Calculations on the gas-phase reaction ZrCp2(OH)2 → ZrCp2(OH) + OH with a collision-limit estimate on ωB97M(2)//PBE0-D3(BJ) (remark: not checked against measurements) yield a log10 of an upper bound on the high-pressure rate constant in s⁻¹ at 200 °C of -30.1, a log10 of an upper bound on the high-pressure rate constant in s⁻¹ at 300 °C of -21.6 and a log10 of an upper bound on the high-pressure rate constant in s⁻¹ at 400 °C of -15.7. Calculations on the gas-phase reaction GaHI2 → GaI2 + H with a collision-limit estimate on PBE0-D3(BJ) (remark: not checked against measurements) yield a log10 of an upper bound on the high-pressure rate constant in s⁻¹ at 200 °C of -14.8, a log10 of an upper bound on the high-pressure rate constant in s⁻¹ at 300 °C of -9.3 and a log10 of an upper bound on the high-pressure rate constant in s⁻¹ at 400 °C of -5.4. With a collision-limit estimate on ωB97M(2)//PBE0-D3(BJ), we obtain for the gas-phase reaction SH2 → SH + H (remark: not checked against measurements) a log10 of an upper bound on the high-pressure rate constant in s⁻¹ at 200 °C of -25.9, a log10 of an upper bound on the high-pressure rate constant in s⁻¹ at 300 °C of -18.5 and a log10 of an upper bound on the high-pressure rate constant in s⁻¹ at 400 °C of -13.3. With a collision-limit estimate on CCSD(T)//PBE0-D3(BJ), we obtain for the gas-phase reaction Hf(OMe)4(NH2Me) → Hf(OMe)4 + MeNH2 (remark: not checked against measurements) a log10 of an upper bound on the high-pressure rate constant in s⁻¹ at 200 °C of 9.6, a log10 of an upper bound on the high-pressure rate constant in s⁻¹ at 300 °C of 10.9 and a log10 of an upper bound on the high-pressure rate constant in s⁻¹ at 400 °C of 11.8. Calculations on the gas-phase reaction Sn(iPr)Cl3 → SnCl3 + iPr with a collision-limit estimate on ωB97M-V//PBE0-D3(BJ) (remark: not checked against measurements) yield a log10 of an upper bound on the high-pressure rate constant in s⁻¹ at 200 °C of -8.9, a log10 of an upper bound on the high-pressure rate constant in s⁻¹ at 300 °C of -3.9 and a log10 of an upper bound on the high-pressure rate constant in s⁻¹ at 400 °C of -0.4. Calculations on the gas-phase reaction V(NtBu)(OEt)3 → V(NtBu)(OEt)2 + OEt with a collision-limit estimate on ωB97M(2)//PBE0-D3(BJ) (remark: not checked against measurements) yield a log10 of an upper bound on the high-pressure rate constant in s⁻¹ at 200 °C of -20.6, a log10 of an upper bound on the high-pressure rate constant in s⁻¹ at 300 °C of -13.2 and a log10 of an upper bound on the high-pressure rate constant in s⁻¹ at 400 °C of -8.0. With a collision-limit estimate on r2SCAN-D4//PBE0-D3(BJ), we obtain for the gas-phase reaction Ta(NtBu)(OEt)3 → Ta(NtBu)(OEt)2 + OEt (remark: not checked against measurements) a log10 of an upper bound on the high-pressure rate constant in s⁻¹ at 200 °C of -28.7, a log10 of an upper bound on the high-pressure rate constant in s⁻¹ at 300 °C of -19.9 and a log10 of an upper bound on the high-pressure rate constant in s⁻¹ at 400 °C of -13.7. Calculations on the gas-phase reaction As(SiMe3)3 → As(SiMe3)2 + SiMe3 with a collision-limit estimate on CCSD(T)//PBE0-D3(BJ) (remark: not checked against measurements) yield a log10 of an upper bound on the high-pressure rate constant in s⁻¹ at 200 °C of -13.3, a log10 of an upper bound on the high-pressure rate constant in s⁻¹ at 300 °C of -7.4 and a log10 of an upper bound on the high-pressure rate constant in s⁻¹ at 400 °C of -3.2. Calculations on the gas-phase reaction AlCl3(C2H4) → AlCl3 + C2H4 with a collision-limit estimate on ωB97M-V//PBE0-D3(BJ) (remark: not checked against measurements) yield a log10 of an upper bound on the high-pressure rate constant in s⁻¹ at 200 °C of 10.7, a log10 of an upper bound on the high-pressure rate constant in s⁻¹ at 300 °C of 11.8 and a log10 of an upper bound on the high-pressure rate constant in s⁻¹ at 400 °C of 12.5. With a collision-limit estimate on r2SCAN-D4//PBE0-D3(BJ), we obtain for the gas-phase reaction NbO(OtBu)3 → NbO(OtBu)2 + OtBu (remark: not checked against measurements) a log10 of an upper bound on the high-pressure rate constant in s⁻¹ at 200 °C of -28.7, a log10 of an upper bound on the high-pressure rate constant in s⁻¹ at 300 °C of -20.0 and a log10 of an upper bound on the high-pressure rate constant in s⁻¹ at 400 °C of -13.9. With a collision-limit estimate on PBE0-D3(BJ), we obtain for the gas-phase reaction Ir(iPr-amd)(C2H4)2 → Ir(C2H4)2 + iPr-amd (iPr-amd: N,N'-diisopropylacetamidinato) (remark: not checked against measurements) a log10 of an upper bound on the high-pressure rate constant in s⁻¹ at 200 °C of -14.8, a log10 of an upper bound on the high-pressure rate constant in s⁻¹ at 300 °C of -8.5 and a log10 of an upper bound on the high-pressure rate constant in s⁻¹ at 400 °C of -4.1. Calculations on the gas-phase reaction Cu(OMe) → Cu + OMe with a collision-limit estimate on ωB97M-V//PBE0-D3(BJ) (remark: not checked against measurements) yield a log10 of an upper bound on the high-pressure rate constant in s⁻¹ at 200 °C of -10.9, a log10 of an upper bound on the high-pressure rate constant in s⁻¹ at 300 °C of -6.2 and a log10 of an upper bound on the high-pressure rate constant in s⁻¹ at 400 °C of -3.0. With a collision-limit estimate on r2SCAN-D4//PBE0-D3(BJ), we obtain for the gas-phase reaction SiMe3(acac) → SiMe3 + acac (acac: acetylacetonato) (remark: not checked against measurements) a log10 of an upper bound on the high-pressure rate constant in s⁻¹ at 200 °C of -22.3, a log10 of an upper bound on the high-pressure rate constant in s⁻¹ at 300 °C of -14.9 and a log10 of an upper bound on the high-pressure rate constant in s⁻¹ at 400 °C of -9.7. Calculations on the gas-phase reaction Co(CO)2(NO)(NMe3) → Co(CO)2(NO) + NMe3 with a collision-limit estimate on r2SCAN-D4//PBE0-D3(BJ) (remark: not checked against measurements; the program warned about an electronic state) yield a log10 of an upper bound on the high-pressure rate constant in s⁻¹ at 200 °C of 5.3, a log10 of an upper bound on the high-pressure rate constant in s⁻¹ at 300 °C of 7.7 and a log10 of an upper bound on the high-pressure rate constant in s⁻¹ at 400 °C of 9.4. Calculations on the gas-phase reaction SnCl3(OiPr) → SnCl3 + OiPr with a collision-limit estimate on ωB97M-V//PBE0-D3(BJ) (remark: not checked against measurements) yield a log10 of an upper bound on the high-pressure rate constant in s⁻¹ at 200 °C of -14.6, a log10 of an upper bound on the high-pressure rate constant in s⁻¹ at 300 °C of -8.6 and a log10 of an upper bound on the high-pressure rate constant in s⁻¹ at 400 °C of -4.4. Calculations on the gas-phase reaction Te(SiMe3)Cl → TeCl + SiMe3 with a collision-limit estimate on r2SCAN-D4//PBE0-D3(BJ) (remark: not checked against measurements; spin-orbit coupling is treated only roughly) yield a log10 of an upper bound on the high-pressure rate constant in s⁻¹ at 200 °C of -10.7, a log10 of an upper bound on the high-pressure rate constant in s⁻¹ at 300 °C of -5.7 and a log10 of an upper bound on the high-pressure rate constant in s⁻¹ at 400 °C of -2.2. With a collision-limit estimate on ωB97M-V//PBE0-D3(BJ), we obtain for the gas-phase reaction AlMe2Cl(thf) → AlMe2Cl + THF (thf: tetrahydrofuran) (remark: not checked against measurements) a log10 of an upper bound on the high-pressure rate constant in s⁻¹ at 200 °C of 6.3, a log10 of an upper bound on the high-pressure rate constant in s⁻¹ at 300 °C of 8.4 and a log10 of an upper bound on the high-pressure rate constant in s⁻¹ at 400 °C of 9.9. Calculations on the gas-phase reaction HfCl3(NH2) → HfCl2(NH2) + Cl with a collision-limit estimate on ωB97M(2)//PBE0-D3(BJ) (remark: not checked against measurements) yield a log10 of an upper bound on the high-pressure rate constant in s⁻¹ at 200 °C of -39.5, a log10 of an upper bound on the high-pressure rate constant in s⁻¹ at 300 °C of -29.8 and a log10 of an upper bound on the high-pressure rate constant in s⁻¹ at 400 °C of -22.9. With a collision-limit estimate on r2SCAN-D4//PBE0-D3(BJ), we obtain for the gas-phase reaction ZrCp(OiPr)3 → ZrCp(OiPr)2 + OiPr (remark: not checked against measurements) a log10 of an upper bound on the high-pressure rate constant in s⁻¹ at 200 °C of -27.5, a log10 of an upper bound on the high-pressure rate constant in s⁻¹ at 300 °C of -19.2 and a log10 of an upper bound on the high-pressure rate constant in s⁻¹ at 400 °C of -13.3. Calculations on the gas-phase reaction SbH2(tBu) → SbH2 + tBu with a collision-limit estimate on CCSD(T)//PBE0-D3(BJ) (remark: not checked against measurements) yield a log10 of an upper bound on the high-pressure rate constant in s⁻¹ at 200 °C of -4.3, a log10 of an upper bound on the high-pressure rate constant in s⁻¹ at 300 °C of -0.3 and a log10 of an upper bound on the high-pressure rate constant in s⁻¹ at 400 °C of 2.6. With a collision-limit estimate on ωB97M-V//PBE0-D3(BJ), we obtain for the gas-phase reaction [GeMe2]2 → 2 GeMe2 (remark: not checked against measurements; unsure, as CCSD(T) disagrees; a structure keeps a stray imaginary mode) a log10 of an upper bound on the high-pressure rate constant in s⁻¹ at 200 °C of 4.4, a log10 of an upper bound on the high-pressure rate constant in s⁻¹ at 300 °C of 6.8 and a log10 of an upper bound on the high-pressure rate constant in s⁻¹ at 400 °C of 8.5. Calculations on the gas-phase reaction GaMe2(OCH2CF3) → GaMe2 + OCH2CF3 with a collision-limit estimate on CCSD(T)//PBE0-D3(BJ) (remark: not checked against measurements) yield a log10 of an upper bound on the high-pressure rate constant in s⁻¹ at 200 °C of -28.1, a log10 of an upper bound on the high-pressure rate constant in s⁻¹ at 300 °C of -19.8 and a log10 of an upper bound on the high-pressure rate constant in s⁻¹ at 400 °C of -13.9. Calculations on the gas-phase reaction GeH3(OtBu) → GeH3 + OtBu with a collision-limit estimate on r2SCAN-D4//PBE0-D3(BJ) (remark: not checked against measurements) yield a log10 of an upper bound on the high-pressure rate constant in s⁻¹ at 200 °C of -18.8, a log10 of an upper bound on the high-pressure rate constant in s⁻¹ at 300 °C of -12.3 and a log10 of an upper bound on the high-pressure rate constant in s⁻¹ at 400 °C of -7.8. Calculations on the gas-phase reaction [Al(OH)3]2 → 2 Al(OH)3 with a collision-limit estimate on PBE0-D3(BJ) (remark: not checked against measurements) yield a log10 of an upper bound on the high-pressure rate constant in s⁻¹ at 200 °C of -8.4, a log10 of an upper bound on the high-pressure rate constant in s⁻¹ at 300 °C of -3.8 and a log10 of an upper bound on the high-pressure rate constant in s⁻¹ at 400 °C of -0.6. Calculations on the gas-phase reaction Ba(OtBu)2 → Ba(OtBu) + OtBu with a collision-limit estimate on PBE0-D3(BJ) (remark: not checked against measurements) yield a log10 of an upper bound on the high-pressure rate constant in s⁻¹ at 200 °C of -23.5, a log10 of an upper bound on the high-pressure rate constant in s⁻¹ at 300 °C of -16.2 and a log10 of an upper bound on the high-pressure rate constant in s⁻¹ at 400 °C of -11.1. Calculations on the gas-phase reaction RuI2 → RuI + I with a collision-limit estimate on ωB97M(2)//PBE0-D3(BJ) (remark: not checked against measurements; spin-orbit coupling is treated only roughly) yield a log10 of an upper bound on the high-pressure rate constant in s⁻¹ at 200 °C of -13.2, a log10 of an upper bound on the high-pressure rate constant in s⁻¹ at 300 °C of -8.0 and a log10 of an upper bound on the high-pressure rate constant in s⁻¹ at 400 °C of -4.4. Calculations on the gas-phase reaction WF5Cl → WF4Cl + F with a collision-limit estimate on r2SCAN-D4//PBE0-D3(BJ) (remark: not checked against measurements) yield a log10 of an upper bound on the high-pressure rate constant in s⁻¹ at 200 °C of -35.6, a log10 of an upper bound on the high-pressure rate constant in s⁻¹ at 300 °C of -26.2 and a log10 of an upper bound on the high-pressure rate constant in s⁻¹ at 400 °C of -19.7. With a collision-limit estimate on CCSD(T)//PBE0-D3(BJ), we obtain for the gas-phase reaction AlMe2(NEt2) → AlMe2 + NEt2 (remark: not checked against measurements) a log10 of an upper bound on the high-pressure rate constant in s⁻¹ at 200 °C of -24.4, a log10 of an upper bound on the high-pressure rate constant in s⁻¹ at 300 °C of -16.7 and a log10 of an upper bound on the high-pressure rate constant in s⁻¹ at 400 °C of -11.3. With a collision-limit estimate on r2SCAN-D4//PBE0-D3(BJ), we obtain for the gas-phase reaction Cu(OtBu) → Cu + OtBu (remark: not checked against measurements) a log10 of an upper bound on the high-pressure rate constant in s⁻¹ at 200 °C of -12.2, a log10 of an upper bound on the high-pressure rate constant in s⁻¹ at 300 °C of -7.2 and a log10 of an upper bound on the high-pressure rate constant in s⁻¹ at 400 °C of -3.7. Calculations on the gas-phase reaction NbI4 → NbI3 + I with a collision-limit estimate on ωB97M(2)//PBE0-D3(BJ) (remark: not checked against measurements) yield a log10 of an upper bound on the high-pressure rate constant in s⁻¹ at 200 °C of -13.3, a log10 of an upper bound on the high-pressure rate constant in s⁻¹ at 300 °C of -7.9 and a log10 of an upper bound on the high-pressure rate constant in s⁻¹ at 400 °C of -4.1. Calculations on the gas-phase reaction Ge(NEtMe)4 → Ge(NEtMe)3 + NEtMe with a collision-limit estimate on ωB97M(2)//PBE0-D3(BJ) (remark: not checked against measurements) yield a log10 of an upper bound on the high-pressure rate constant in s⁻¹ at 200 °C of -13.4, a log10 of an upper bound on the high-pressure rate constant in s⁻¹ at 300 °C of -7.4 and a log10 of an upper bound on the high-pressure rate constant in s⁻¹ at 400 °C of -3.1. With a collision-limit estimate on PBE0-D3(BJ), we obtain for the gas-phase reaction In(OiPr) → In + OiPr (remark: not checked against measurements; spin-orbit coupling is treated only roughly) a log10 of an upper bound on the high-pressure rate constant in s⁻¹ at 200 °C of -19.8, a log10 of an upper bound on the high-pressure rate constant in s⁻¹ at 300 °C of -13.6 and a log10 of an upper bound on the high-pressure rate constant in s⁻¹ at 400 °C of -9.1.